DFT results

* orthorhombic CSe2 in Pnma, no. 62, pressure: 2 GPa: HSE06+D3 length of lattice vector a 8.549 angstrom, cell parameter along the b axis 6.442 angstrom, c-axis length 5.629 angstrom, density 3.642 g/cm³, average nearest-neighbor distance ⟨dNN⟩ 1.686 angstrom, shortest C–neighbor distance in the first coordination shell 1.686 angstrom